Task: estimate the r2SCAN shifted to the HSE06 gap result for Ag₆Ge₂O₇ (#4).
Answer: calculated onset above band gap 0.62 eV, onset of direct absorption at 10 per μm 2.83 eV, direct absorption at 589 nm 2.6 per μm and efficiency of an ideal solar cell 0.5 μm thick by direct absorption 17.9 %

Task: estimate the DFT (r2SCAN) result for Ca2Pd5Cu2Ge (P4/mbm).
Answer: resistivity times mean free path along worst axis 26.9 ×10⁻¹⁶ Ω m²